| crystal | symmetry | system | theory | remark | result | measured |
|---|---|---|---|---|---|---|
| Ag1 Ca1 Zn1 | C2/m, No. 12 | (001) surface plane, film 10.6 angstroms in thickness | PBEsol | - | ⟨dNN⟩ 2.749 Å; slab thickness d between the centres of the outermost atoms 8.473 Å; shortest nearest-neighbor distance 2.536 Å | - |
| Li5NCl2 | R-3m | O substituting for N, 1 in 4 | MACE-MPA-0 (machine-learned potential) | - | substitution energy E_sub -3.6 eV | - |
| Cd1 Mg1 O4 Zn2 | Amm2, No. 38 | (010) surface plane, film 3.9 angstroms in thickness | r²SCAN | - | surface energy 2.8 J/m² | - |
| WSeS | P-6m2 | Cl substituting for Se (site 1 of 2), 25% Cl | r²SCAN | doubtful | net spin magnetization integrated over the cell 0.120 μB; maximum spin magnetic moment on a single atom 0.105 μB | - |
| ilmenite-type CdSnO3 | - | (0001) surface plane, film 5.0 angstroms in thickness | PBEsol | - | theoretical band gap 2.0 eV | bulk CdSnO3 (ilmenite, R-3): band gap 3.07 eV |
| In | I4/mmm, No. 139 | (100) surface plane, film 6.7 angstroms in thickness | r²SCAN | doubtful | DOS within ~0.2 eV of EF 0.574 states/eV per atom | - |
| Ga1 S1 Sb1 Te2 | Imm2, No. 44 | - | PBEsol | - | ρ 6.231 g/cc; ⟨dNN⟩ 2.821 Å; unit-cell edge length a 4.072 Å; b-axis lattice constant 5.928 Å; lattice parameter c 21.14 Å; average bond length from S to its 6 closest atoms 2.949 Å | - |
| ordered NiGe0.5Si0.5 | P2_1/m, No. 11 | (010) surface plane, film 8.4 angstroms in thickness | LDA | - | work function φ 4.7 eV | - |
| Cu2Sb-type MnAlGe | P4/nmm | (100) surface, 3.9 Å film | PBE | - | magnetic moment 1.1 Bohr magnetons per atom | - |
| Bi1 Sb3 Sn2 Te8 | Pm, No. 6 | free-standing 2D crystal, 2L | r²SCAN+rVV10 | - | electron affinity (EA) 4.3 eV | - |
| Ir1 O4 Ti1 | Cmmm, No. 65 | neutral V_Ti, relative to the pure elements, supercell of 24 atoms | SevenNet-0 (machine-learned potential) | - | defect formation energy 9.1 eV | - |
| Mo1 N2 Nb1 | P-6m2, No. 187 | - | PBEsol | - | unit-cell edge length a 2.892 Å; lattice parameter c 5.669 Å; ρ 8.767 g/cc; ⟨dNN⟩ 2.182 Å; average bond length from Nb to its 6 closest atoms 2.208 Å | - |
| Cd2 I1 P1 | P3m1, No. 156 | (11-20) surface plane, film 4.3 angstroms in thickness | PBE0@PBE | - | electron affinity (EA) 2.8 eV | - |
| C1 N5 Zr6 | P2/m, No. 10 | neutral V_Zr (site 2 of 4), 24-atom simulation cell | r²SCAN | - | DOS within ~0.4 eV of EF 0.231 states/eV per atom | - |
| Cl2 Mn1 | C2/m, No. 12 | Se_Cl, substitution level 1/24 | rVV10 | - | net spin magnetization integrated over the cell 1 μB; maximum spin magnetic moment on a single atom 4.331 μB | - |
| AlB2P2As | P3m1 | - | PBEsol | - | frequency of the lowest Γ-point optical mode (negative values denote imaginary frequencies) 74.66 cm-1 | - |